Computed values

- ScHfCu$_4$ in P4/mmm: r2SCAN meta-GGA states at Fermi level with spin-orbit coupling 0.31 per eV per atom, cohesive energy with spin-orbit coupling 4.47 eV/atom
- Pd7Sb3 in C2/m: r2SCAN meta-GGA mean interband ε2 from 800 to 2500 nm 40
- TlLaHgTe$_3$ in Cmcm: r2SCAN+rVV10 volume 34.3 Å³ per atom
- Pd$_6$Ag$_5$Te in Immm: r2SCAN meta-GGA interband ε2 (3 eV) 9.3, interband ε2 (5 eV) 5.2
- Rb2SnBr3Cl in Immm: r2SCAN+rVV10 electron mass (along b) 0.070 m_e, electron mass (along a) 0.96 m_e
- Ba2GaSbS5 in Pnma: r2SCAN+rVV10 hole mass (along b) 0.69 m_e, hole mass (along a) 5.3 m_e, hole mass (along c) 13 m_e
- CeVSb$_3$ in Pbcm: r2SCAN+rVV10 states at the Fermi level per eV per atom of its element (Ce 5d) 0.23, states at the Fermi level per eV per atom of its element (Ce 4f) 0.72, states at the Fermi level per eV per atom of its element (V 3d) 0.77, states at the Fermi level per eV per atom of its element (Sb 5s) 0.022, states at the Fermi level per eV per atom of its element (Sb 5p) 0.22
- Rb$_3$SmEr$_2$S$_6$ in C2/m: r2SCAN+rVV10 hole mass (along a) 0.64 m_e, hole mass (along b) 0.65 m_e, hole mass (normal to the ab plane) 4.4 m_e